| crystal | space group | case | theory | near-Fermi-level density of states (DOS, window half-width ≈ 0.4 eV) [states/eV per atom] |
|---|---|---|---|---|
| S₃Sc₆Se₂ | C2/m | Cl_S center (site 2 of 2), substitution level 1/9 | DFT-LDA | 0.600 |